Calculated properties

## ScZr$_5$Rh$_6$(010) slab (No. 65), d$_{slab}$ = 20.7 Å
r2SCAN meta-GGA results
electronic DOS in a window of about ±0.2 eV centered on the Fermi energy: 0.743 states/eV per atom

## InAl$_2$NP$_2$(100) slab (No. 119), d$_{slab}$ = 5.6 Å
HISS results
remark: doubtful: it includes the strain energy of another functional's geometry
surface energy: 0.99 J/m2

## Zr$_3$SnTe$_8$ (No. 186)
HSE06 hybrid DFT results
electronic DOS in a window of about ±0.4 eV centered on the Fermi energy: 0.291 states/eV per atom

## InGa$_4$AlSb$_6$(010) slab (No. 8), d$_{slab}$ = 13.1 Å
MS0 results
electron affinity χ: 3.91 eV